DFT results

Formula & Symmetry & Case & Theory & Remark & ¹³⁹La A-tensor principal component (smallest in magnitude) [MHz] & Principal ¹³⁹La hyperfine coupling of second-largest magnitude [MHz] & Largest-magnitude principal value of the ¹³⁹La hyperfine tensor [MHz] \\
\hline
A-La$_2$O$_3$ & - & missing O atom complexed with a F substitutional on O, charge -2, spin 3/2, on the O site with 6 La at a mean 2.73 Å and the O site with 4 La at a mean 2.39 Å, about Cs symmetry, nucleus: La with 6 O at 2.41 to 2.86 Å, 3.69 Å from the atom with the most spin & HSE & hardly checked against measurements for such a metal; the ground state is unsure; the orbital term is left out, and may be large; the isotropic part lacks core polarization & -17.9 & -20.1 & -20.3 \\
HfSiO4 & I41/amd & La on Hf's site next to La on Hf's site, charge -1, spin 1/2, about C2h symmetry, nucleus: La with 8 O at 2.27 to 2.50 Å, part of the defect, 2.33 Å from the atom with the most spin, mean of 2 alike & HSE & the isotropic part lacks core polarization & 77.4 & -84.6 & -90.5 \\
α-Al$_2$O$_3$ & - & La substitutional on Al complexed with a La substitutional on Al, charge +1, spin 1/2, about C1 symmetry, nucleus: La with 10 O at 2.15 to 3.01 Å, part of the defect, 4.11 Å from the atom with the most spin & HSE & the isotropic part lacks core polarization & -9.56 & -10.1 & 148 \\
monoclinic ZrO2 & P21/c & Hf on Zr's site next to La on Zr's site, charge 0, spin 1/2, about C1 symmetry, nucleus: La with 7 O at 2.25 to 2.45 Å, part of the defect, 2.38 Å from the atom with the most spin & HSE & a lower, rearranged state exists; the isotropic part lacks core polarization & 79.7 & 80.3 & 189 \\